DFT results

compound, symmetry, measured, theory, remark, E_f [eV per atom]
Pb4S2SeTe, P4mm, -, LAK, -, -0.65
YCuGa2Al4, #123, -, DFT-r2SCAN, -, -0.37
wurtzite-stannite Cu2HgGeS4, -, -, PET-OMAD-S (machine-learned potential), -, -0.34
LiScSSe, P3m1, -, DFT (LDA), doubtful: it includes the strain energy of another functional's geometry, -1.75
Ni2CuAl3, #164, -, MACE-MPA-0 (machine-learned potential), -, -0.51
BaVNiAs2, #119, -, DFT-PBEsol, -, -0.75
CsBeSb, #187, -, rSCAN, doubtful: it includes the strain energy of another functional's geometry, -0.31
Pt2Cu3, #166, -, MS1, doubtful: it includes the strain energy of another functional's geometry, -0.14
ordered Mg0.5Zn0.5S, #160, -, PBEsol+D3(BJ), -, -1.16
MoRhAl, #107, -, DFT-PBEsol, -, -0.49
germania, #62, GeO2 (phase not stated): formation enthalpy -580 kJ/mol (298 K), optB88-vdW, doubtful: it includes the strain energy of another functional's geometry, -1.75
In2GeS, #166, -, DFT-PBEsol, -, -0.16
Cu3AuAg8, #12, -, MACE-MPA-0 (machine-learned potential), -, 0.06
Li2Ag2TiS4, #21, -, DFT-PBEsol, -, -0.81
SbGa2Al3As6, #156, -, DFT-PBEsol, -, -0.21
gadolinium aluminate, #167, "GdAlO3 (perovskite, Pnma): formation enthalpy -1785 kJ/mol (298 K)", DFT-r2SCAN, -, -3.57
Nowotny–Juza LiCdP, -, -, DFT-PBEsol, -, -0.47
ordered Hf0.5Zr0.5Se2, #12, -, r2SCAN+rVV10, -, -1.56
NaMgAs, #187, -, DFT (LDA), -, -0.43
Ti2VB6, #191, -, DFT-r2SCAN, -, -1.00
MnPtO4, P-1, -, DFT-r2SCAN, doubtful: it includes the strain energy of another functional's geometry, -1.22
Rb2MoCl4Br2, #139, -, r2SCAN+rVV10, -, -1.71
ordered Cs0.5Rb0.5VN2, #216, -, rev-vdW-DF2, -, -0.90
TaRhCu2, #139, -, PBEsol+SOC, doubtful: it includes the strain energy of another functional's geometry, -0.15
tin(IV) sulfide, #166, SnS2 (P-3m1): formation enthalpy -154 kJ/mol (298 K), HSE06+D3(BJ), doubtful: it includes the strain energy of another functional's geometry, -0.62
BiAsOS2, #46, -, DFT-PBEsol, -, -0.42
PbCd4S3Se2, #12, -, DFT-r2SCAN, -, -0.70
L12 NiAu3, Pm-3m, -, DFT-HSE06, doubtful: it includes the strain energy of another functional's geometry, 0.14
BaSr3Ca2S6, #8, -, DFT-PBEsol, -, -2.18
Mg3BeSTe3, #160, -, TM, -, -0.80
RbKBaSnI6, #146, -, rev-vdW-DF2, -, -1.55
ZrPd2Ga, #225, -, PET-OMat-S (machine-learned potential), -, -0.72